LaBi2O3N [P21/m]
functional: r²SCAN+rVV10
crystallographic density D$_{x}$: 8.01 g/cm³
decomposition energy ΔE$_{d}$ (compound minus competing phases): 211 meV per atom
crystal binding energy relative to isolated atoms: 4.88 eV/atom

LiCd$_{2}$Al$_{5}$Te$_{10}$ [I$\bar{4}$]
functional: r²SCAN+rVV10
crystallographic density D$_{x}$: 4.77 g/cm³
decomposition energy ΔE$_{d}$ (compound minus competing phases): 8 meV per atom
crystal binding energy relative to isolated atoms: 3.28 eV/atom

As7Cl3 [P-3]
functional: r²SCAN+rVV10
crystallographic density D$_{x}$: 3.90 g/cm³
decomposition energy ΔE$_{d}$ (compound minus competing phases): 20 meV per atom

Mo$_{3}$Pd$_{25}$In$_{4}$ [P4mm]
functional: DFT (r2SCAN)
crystallographic density D$_{x}$: 11.47 g/cm³
decomposition energy ΔE$_{d}$ (compound minus competing phases): 36 meV per atom
crystal binding energy relative to isolated atoms: 4.29 eV/atom
DOS at the Fermi level: 0.53 per eV per atom

Sr$_{3}$WN$_{4}$ [Pmn2$_{1}$]
functional: r²SCAN+rVV10
crystallographic density D$_{x}$: 5.44 g/cm³
decomposition energy ΔE$_{d}$ (compound minus competing phases): 54 meV per atom
crystal binding energy relative to isolated atoms: 5.35 eV/atom

Ac5Si4 [Pnma]
functional: DFT (r2SCAN)
crystallographic density D$_{x}$: 7.22 g/cm³
decomposition energy ΔE$_{d}$ (compound minus competing phases): 11 meV per atom
crystal binding energy relative to isolated atoms: 4.68 eV/atom
DOS at the Fermi level: 0.33 per eV per atom

In$_{4}$Se$_{3}$S$_{3}$ [I4$_{1}$md]
functional: r²SCAN+rVV10
crystallographic density D$_{x}$: 5.08 g/cm³
decomposition energy ΔE$_{d}$ (compound minus competing phases): 17 meV per atom
crystal binding energy relative to isolated atoms: 3.50 eV/atom

V5Si16 [C2]
functional: DFT (r2SCAN)
crystallographic density D$_{x}$: 3.83 g/cm³
crystal binding energy relative to isolated atoms: 4.78 eV/atom
DOS at the Fermi level: 0.322 per eV per atom

Sr2Bi2W3SiO16 [P-4]
functional: r²SCAN+rVV10
crystallographic density D$_{x}$: 7.29 g/cm³
decomposition energy ΔE$_{d}$ (compound minus competing phases): 47 meV per atom
crystal binding energy relative to isolated atoms: 6.03 eV/atom

LiCdSiO3(OH) [P21]
functional: r²SCAN+D4
crystallographic density D$_{x}$: 3.98 g/cm³
decomposition energy ΔE$_{d}$ (compound minus competing phases): 50 meV per atom

LiScS2 [R-3m]
functional: DFT (r2SCAN)
crystallographic density D$_{x}$: 2.69 g/cm³
decomposition energy ΔE$_{d}$ (compound minus competing phases): -83 meV per atom
crystal binding energy relative to isolated atoms: 4.90 eV/atom

KIr4Si4 [P4/mmm]
functional: DFT (r2SCAN)
crystallographic density D$_{x}$: 11.04 g/cm³
decomposition energy ΔE$_{d}$ (compound minus competing phases): 128 meV per atom
crystal binding energy relative to isolated atoms: 5.85 eV/atom
DOS at the Fermi level: 0.13 per eV per atom